With SevenNet-0 (machine-learned potential), we obtain for AgAsSe in P21/m (remark: doubtful: it relaxed to a cell whose proportions differ from the given one's by over 8%) a volume of 22.6 Å³ per atom.